Simulation summary

HSE06 predicts that an oxygen–lanthanum defect pair (O$_{i}$–La$_{Al}$) in α-alumina (No. 167) (in its lowest form at each charge) (remark: not checked against measurements) has a defect relaxation volume for q = 0 of 26.6 Å3, a strain derivative of the formation energy in charge state 0 under tensile biaxial strain in the (001) plane of -872 meV/%, a dE_f/dε for uniaxial stress ∥ [100] (ε > 0 in tension, q = 0, min. over orientations) of -356 meV/% and a strain derivative of the defect formation energy for uniaxial stress along [100] (tensile strain positive), charge state 0, maximum over defect orientations of -254 meV/%.
DD-r2SCAN gives Ga on Zr's site next to Ga on Zr's site in monoclinic ZrO2 (P21/c) (in its lowest form at each charge) (remark: not checked against measurements) a defect relaxation volume for q = 0 of -1.0 Å3, a strain derivative of the formation energy in charge state 0 under tensile biaxial strain in the (001) plane of 195 meV/% and a strain coefficient of the formation energy for uniaxial stress along [100], tension positive, charge state q = 0 of 36 meV/%.
DD-r2SCAN predicts that C on O's site next to Sr on Hf's site in HfZrO4 (Pc) (an ordered alloy, in its lowest form at each charge) (remark: not checked against measurements) has a ΔV$_{rel}$ (q = -1, E$_F$ = E$_V$) of 16.8 Å3 and a ΔV$_{rel}$ (q = -1, E$_F$ = E$_C$) of 14.7 Å3.
r²SCAN predicts that an oxygen–zirconium defect pair (O$_{i}$–Zr$_{Y}$) in bixbyite yttrium oxide (in its lowest form at each charge) (remark: not checked against measurements) has a ΔV$_{rel}$ (q = -1, E$_F$ = E$_V$) of 0.8 Å3, a ΔV$_{rel}$ (q = -1, E$_F$ = E$_C$) of -3.5 Å3, a lower bound over defect orientations of the formation energy change per unit tensile biaxial strain in the (001) plane, charge -1, Fermi level at VBM of -12 meV/%, a largest (most positive) strain derivative of the formation energy among defect orientations, (001) biaxial tension, charge state -1, Fermi level at the valence band maximum of -5 meV/%, a dE_f/dε for uniaxial stress ∥ [110] (ε > 0 in tension, q = -1, E$_F$ = E$_{VBM}$, min. over orientations) of -26 meV/% and an upper limit over orientations of the formation energy vs. tensile strain slope, uniaxial stress along [110], charge -1, Fermi energy at the valence band edge of 21 meV/%.